Q: What does OFR2 give for Fe5Si (space group P-62m)?
A: The magnetization M is 0.81 μB/atom.

Task: estimate the PBEsol+U result for Mn$_2$HfBa$_3$O$_9$ (space group P$\bar{3}$m1) ([0001]–[11$\bar{2}$0] shear strain: +4.5%).
Answer: magnetization M 0.00 μB/atom

Q: What does PBEsol+SOC give for URh2Ge2 (space group I4/mmm)?
A: The magnetization M is 0.00 μB/atom.

Q: What does HSE give for RuRbO$_2$ (space group C2/c) (under 1.5 GPa)?
A: The magnetization M is 0.25 μB/atom.

Task: estimate the r²SCAN result for Cu$_8$PtMn$_2$ (space group C2/m) (remark: not the ground state).
Answer: magnetization M 0.76 μB/atom

Q: What does MS-PBEl give for Mg$_3$Au$_4$Mn (space group I4/mmm) (ε$_{biax}$ = +2.25% in the (001) plane)?
A: The magnetization M is 0.54 μB/atom.

Task: estimate the HSE result for Sr2CoO2Cl2 (space group I4/mmm).
Answer: magnetization M 0.43 μB/atom

Q: What does GGA-PBEsol give for ZnPt$_2$Fe (space group P4/mmm)?
A: The magnetization M is 0.86 μB/atom.

Q: What does HSE give for Ru$_2$USi$_2$ (space group I4/mmm) (remark: not the ground state)?
A: The magnetization M is 0.51 μB/atom.

Task: estimate the WC result for Co3PdNi2 (space group P3m1).
Answer: magnetization M 1.10 μB/atom

Q: What does HSE06+D3(BJ) give for Ti2VS4Te2 (space group P3m1)?
A: The magnetization M is 0.12 μB/atom.

Q: What does mBJ give for TlMnF3 (space group Pm-3m) (+2% uniaxial strain along [001])?
A: The magnetization M is 0.00 μB/atom.

Task: estimate the DFT-LDA result for V$_2$NbS$_2$Se$_4$ (space group P3m1) (ferromagnetic configuration) (remark: doubtful).
Answer: magnetization M 0.18 μB/atom

Q: What does rVV10 give for V$_2$FeTeS$_5$ (space group Cm)?
A: The magnetization M is 0.22 μB/atom.

Task: estimate the r²SCAN result for ZrVS$_2$Se$_2$ (space group P$\bar{3}$m1).
Answer: magnetization M 0.18 μB/atom

Task: estimate the AM05 result for CrScNa$_2$Se$_4$ (space group P2/m) (uud spin arrangement).
Answer: magnetization M 0.12 μB/atom